Simulation summary

Calculations on NaCa<sub>2</sub>N (P6<sub>3</sub>/mmc) with DFT (r2SCAN) yield a magnetic moment of 0.00 μ_B/atom.
Calculations on Cs<sub>2</sub>SnSb<sub>2</sub> (Ibam) with r2SCAN+rVV10 yield a magnetic moment of 0.00 μ_B/atom.
With strained cells' stresses (r2SCAN), we obtain for Ac<sub>2</sub>O<sub>2</sub>Te (I4/mmm) (temperature: 300, bands: hse06, carriers: holes, doping: 19) a longitudinal modulus C<sub>L</sub> as entered in AMSET of 109 GPa.
With r2SCAN, from the Fermi surface, we obtain for ScRuB<sub>2</sub> (Pnma) a direction-averaged plasma frequency of 1.97 eV.